Simulation summary

Sr2Ca2SbBiSe (I4mm) | PET-MAD-S 1.6 (machine-learned potential) | modulus of rigidity (Hill average) 25.49 GPa | aggregate Young's modulus Y (VRH) 62.60 GPa | elastic constant C11 94.98 GPa | elastic constant C12 5.34 GPa | elastic constant C13 13.12 GPa | elastic constant C33 92.18 GPa
MgCdHgSe3 (C2221) | PET-MAD-S 1.6+D3(BJ) (machine-learned potential) | modulus of rigidity (Hill average) 14.55 GPa | aggregate Young's modulus Y (VRH) 39.66 GPa | ν_VRH 0.363 | isotropic aggregate VP 3.437 km/s | transverse wave speed cT in a polycrystalline solid 1.594 km/s | Debye temperature derived from elastic moduli 176.5 K
Ag6ZnGa (P-6m2) | PET-OMAD-S (machine-learned potential) | modulus of rigidity (Hill average) 29.26 GPa | aggregate Young's modulus Y (VRH) 80.60 GPa | elastic constant C11 154.4 GPa | elastic constant C12 94.55 GPa | elastic constant C13 79.61 GPa | elastic constant C33 170.3 GPa
Ca4ZnCd (P4/nmm) | PET-MAD-S 1.6 (machine-learned potential) | modulus of rigidity (Hill average) 16.92 GPa | aggregate Young's modulus Y (VRH) 41.33 GPa | elastic constant C11 46.31 GPa | elastic constant C12 10.38 GPa | elastic constant C13 17.76 GPa | elastic constant C33 38.13 GPa
In3GaPSb3 (Pm) | PET-MAD-S 1.6 (machine-learned potential) | modulus of rigidity (Hill average) 24.57 GPa | aggregate Young's modulus Y (VRH) 62.96 GPa | ν_VRH 0.281 | empirical Vickers hardness estimate 3.710 GPa | isotropic aggregate VP 3.848 km/s | transverse wave speed cT in a polycrystalline solid 2.122 km/s
BaYPd4 (F-43m) | PET-OMAD-S (machine-learned potential) | modulus of rigidity (Hill average) 27.44 GPa | aggregate Young's modulus Y (VRH) 75.63 GPa | elastic constant C11 130.0 GPa | elastic constant C12 90.00 GPa | elastic constant C44 33.93 GPa | ν_VRH 0.378
Fe2Co3Ga (P-3m1) | MACE-MPA-0 (machine-learned potential) | modulus of rigidity (Hill average) 100.7 GPa | aggregate Young's modulus Y (VRH) 259.9 GPa | elastic constant C11 375.3 GPa | elastic constant C12 142.6 GPa | elastic constant C13 107.4 GPa | elastic constant C33 392.4 GPa
Co3Ir4 (I4/mmm) | MACE-MPA-0 (machine-learned potential) | modulus of rigidity (Hill average) 162.5 GPa | aggregate Young's modulus Y (VRH) 411.9 GPa | elastic constant C11 557.6 GPa | elastic constant C12 125.0 GPa | elastic constant C13 220.2 GPa | elastic constant C33 417.1 GPa
Ga5Al3P6As2 (Cm) | PET-OMat-S (machine-learned potential) | modulus of rigidity (Hill average) 45.87 GPa | aggregate Young's modulus Y (VRH) 114.0 GPa | ν_VRH 0.243 | empirical Vickers hardness estimate 6.927 GPa | isotropic aggregate VP 6.049 km/s | transverse wave speed cT in a polycrystalline solid 3.526 km/s
Hg3S2Se (R3m), constrained to the Cd3S2Se lattice | PET-OMat-S (machine-learned potential) | modulus of rigidity (Hill average) 15.48 GPa | aggregate Young's modulus Y (VRH) 42.43 GPa | elastic constant C11 76.43 GPa | elastic constant C12 46.64 GPa | elastic constant C13 39.82 GPa | elastic constant C33 86.59 GPa
Bi2S2Te (Immm) | DFT (PBEsol) | modulus of rigidity (Hill average) 12.27 GPa | aggregate Young's modulus Y (VRH) 33.31 GPa | ν_VRH 0.358 | isotropic aggregate VP 2.951 km/s | transverse wave speed cT in a polycrystalline solid 1.389 km/s
Y2S3 (P21/m), on the lattice of Bi2S3 | SOGGA | modulus of rigidity (Hill average) 18.63 GPa | aggregate Young's modulus Y (VRH) 43.50 GPa | ν_VRH 0.168 | isotropic aggregate VP 3.765 km/s | transverse wave speed cT in a polycrystalline solid 2.379 km/s
V2ZrPd4Ge2Si2 (Immm) | PET-OMat-S (machine-learned potential) | modulus of rigidity (Hill average) 41.77 GPa | aggregate Young's modulus Y (VRH) 113.5 GPa | ν_VRH 0.358 | isotropic aggregate VP 4.879 km/s | transverse wave speed cT in a polycrystalline solid 2.292 km/s | Debye temperature derived from elastic moduli 307.6 K
Fe2Ir4Pt3 (C2/m) | PET-OMat-S (machine-learned potential) (remark: not the ground state) | modulus of rigidity (Hill average) 136.8 GPa | aggregate Young's modulus Y (VRH) 338.5 GPa | ν_VRH 0.237 | isotropic aggregate VP 4.548 km/s | transverse wave speed cT in a polycrystalline solid 2.671 km/s | Debye temperature derived from elastic moduli 364.9 K
Au9Zn2 (C2/m) | MACE-MPA-0 (machine-learned potential) | modulus of rigidity (Hill average) 16.65 GPa | aggregate Young's modulus Y (VRH) 47.79 GPa | ν_VRH 0.435 | isotropic aggregate VP 2.979 km/s | transverse wave speed cT in a polycrystalline solid 1.008 km/s | Debye temperature derived from elastic moduli 131.4 K
Zr4PtSi4 (C2/m) | PET-OMat-S (machine-learned potential) | modulus of rigidity (Hill average) 85.57 GPa | aggregate Young's modulus Y (VRH) 215.0 GPa | ν_VRH 0.256 | isotropic aggregate VP 6.050 km/s | transverse wave speed cT in a polycrystalline solid 3.464 km/s | Debye temperature derived from elastic moduli 442.2 K
Ru2NiPdSi2 (P4/mmm) | SevenNet-l3i5 (machine-learned potential) | modulus of rigidity (Hill average) 35.70 GPa | aggregate Young's modulus Y (VRH) 100.7 GPa | elastic constant C11 301.2 GPa | elastic constant C12 198.3 GPa | elastic constant C13 186.2 GPa | elastic constant C33 169.1 GPa
CrRuPd6 (P4/mmm) | PET-OMat-S (machine-learned potential) | modulus of rigidity (Hill average) 65.49 GPa | aggregate Young's modulus Y (VRH) 168.0 GPa | elastic constant C11 226.8 GPa | elastic constant C12 54.83 GPa | elastic constant C13 97.68 GPa | elastic constant C33 209.0 GPa
Be2Hg3SSe4 (R3m) | MACE-MPA-0 (machine-learned potential) | modulus of rigidity (Hill average) 12.09 GPa | aggregate Young's modulus Y (VRH) 33.63 GPa | elastic constant C11 57.02 GPa | elastic constant C12 42.84 GPa | elastic constant C13 39.60 GPa | elastic constant C33 124.0 GPa
Li2LaNi (Cmcm) | PET-OMat-S (machine-learned potential) (remark: doubtful: it relaxed to a cell whose proportions differ from the given one's by over 8%) | modulus of rigidity (Hill average) 15.02 GPa | aggregate Young's modulus Y (VRH) 39.22 GPa | ν_VRH 0.306 | isotropic aggregate VP 3.527 km/s | transverse wave speed cT in a polycrystalline solid 1.866 km/s | Debye temperature derived from elastic moduli 227.4 K
NbCo3Ti2 (P4/mmm) | MACE-MPA-0 (machine-learned potential) | modulus of rigidity (Hill average) 46.14 GPa | aggregate Young's modulus Y (VRH) 127.3 GPa | elastic constant C11 209.8 GPa | elastic constant C12 145.0 GPa | elastic constant C13 158.3 GPa | elastic constant C33 260.8 GPa
Pd3Se4 (Fd-3m) | PET-OMat-S (machine-learned potential) | modulus of rigidity (Hill average) 18.94 GPa | aggregate Young's modulus Y (VRH) 52.85 GPa | elastic constant C11 104.5 GPa | elastic constant C12 73.81 GPa | elastic constant C44 21.81 GPa | ν_VRH 0.395
YFe3Ni2 (P6/mmm) | PET-OMat-S (machine-learned potential) | modulus of rigidity (Hill average) 55.14 GPa | aggregate Young's modulus Y (VRH) 139.4 GPa | elastic constant C11 162.4 GPa | elastic constant C12 53.76 GPa | elastic constant C13 62.86 GPa | elastic constant C33 213.2 GPa
CaBaP2Te3Se3 (P1) | PET-MAD-S 1.6+D3(BJ) (machine-learned potential) | modulus of rigidity (Hill average) 8.94 GPa | aggregate Young's modulus Y (VRH) 24.07 GPa | ν_VRH 0.345